compound  symmetry  case  theory  remark  result
wurtzite Zn0.67Mg0.33O with Y on 4.17% of the cation sites and compensating vacancies on 2.08% of the cation sites  -  stress-free, one quasi-random Zn29Mg16Y2O48 cell  DFT (PBEsol)  not checked against measurements  a lattice parameter 3.289 Å; c-axis lattice parameter 5.106 Å
H–Si(111) (one Si–H bond per surface Si)  -  band of the bend of SiH bonded to three Si (10 modes per cell) at the reacting site before the step Si-H* + SiMe3(NMe2) → Si-SiMe3* + HNMe2, 1.2 nm² cell  DFT (PBEsol)  -  intensity-weighted average harmonic wavenumber 590 cm-1
GaInZnO4  R3m, No. 160  point defect Er_Ga, ordered model, neutral  r2SCAN meta-GGA  -  on-site IFC of Er (softest axis) 18.8 eV/Å²; on-site force constant of Er along the intermediate principal axis 23.5 eV/Å²; largest eigenvalue of the on-site force-constant matrix of Er 23.5 eV/Å²
dissociative ionization of gas-phase GeClBr by electron impact to give GeCl⁺ + Br + 2e⁻  -  -  ωB97M-V//ωB97X-D3(BJ)  not checked against measurements  thermodynamic threshold energy at 0 K 10.69 eV
Ir + Ir system (two neutral atoms in free space)  -  lowest electronic state found, spin-unrestricted  scalar-relativistic r2SCAN  -  N_α − N_β at R = 1.8 Å 2; N_α − N_β at R = 2 Å 4; N_α − N_β at R = 2.2 Å 4
monoclinic ZrO2  P21/c  S on O's site, on the O site with 3 Zr neighbours at a mean 2.09 Å, net spin 1 μB at charge +3 and 0 μB at charge +2, in a metastable form at charge +2  DD-r2SCAN  it has rearranged away from the named sites; one charge is never the lowest (negative U); such values missed their lab check  vertical emission energy for radiative electron capture at charge state +3 3.46 eV; vertical optical transition energy for electron ionization at q = +2 5.63 eV
Ru(0001), with a full layer of H in fcc hollows  -  reaction aniline → NHPh* + H* (by N-H scission), 1.01 nm² cell  r2SCAN+rVV10  -  N–H separation at the saddle point for the bond that breaks 1.73 Å; lower bound on the imaginary frequency along the reaction coordinate at the transition state 586 cm-1; zero-point correction to the TS energy referenced to the separated reactants -0.19 eV
a-HfO2 with an OH site density of 6.7 sites/nm²  -  reaction O-H* + MoCl5 → O-MoCl4* + HCl at a full inhibitor layer of aniline (bound by aniline + OH* → C6H6N* + H2O; 4.2 per nm²), less one molecule per cell,, 1.19 nm² cell  r2SCAN+rVV10  one patch of a glass that a learned potential made  Bader net atomic charge of the reacting H at the saddle point 0.55 e; Bader net atomic charge of the reacting Mo at the saddle point 2.04 e; Bader net atomic charge of the reacting Cl at the saddle point -0.65 e
SiO2 on the polar faces of 4H-SiC  -  Si atom (bonded to 4 C at 1.81 to 1.92 Å; bonded to the added C; 3.0 Å into the 4H-SiC from the interface at the Si face (0001) of 4H-SiC) at interstitial C (charge -1; spin moment 1 μB; 3.1 Å into the 4H-SiC from the interface at the Si face (0001) of 4H-SiC) in a stack  PBEsol ΔSCF on HSE06 geometries  atoms' shifts narrowly missed their lab check; one small model of the interface; the frozen core made Si's shifts 12% too large in test molecules  initial-state part of the defect-induced Si 2p BE shift (same atom, with vs. without the defect) -0.45 eV; screening part of the defect-induced Si 2p core-level shift (same atom, with vs. without the defect) -0.11 eV
isolated Cu adatom on Cu(100)  -  -  RPBE  the same calculation in r2SCAN+rVV10 missed its lab check on metal adatoms  E_ad, free-atom reference (negative for exothermic adsorption) -2.490 eV
replacement of H2O by F⁻ in aqueous [FeF5(H2O)]²⁻ to form [FeF6]³⁻  -  -  PBE0-D3(BJ)/SMD//B3LYP-D4 with 12 explicit outer waters  the same calculation in ωB97M-V/SMD missed its lab check; the method's mean absolute error on like measurements is 2.2 log units  log₁₀ K_bind (25 °C) -2.6
BF3 adsorbed on the Rh(211) surface  -  -  detailed balance with unit sticking on optB88-vdW//rev-vdW-DF2  the same calculation in rev-vdW-DF2 missed its lab check on binding energies  log10(k_des/s⁻¹) at 200 °C 11.6; log10(k_des/s⁻¹) at 300 °C 12.0; log10(k_des/s⁻¹) at 400 °C 12.2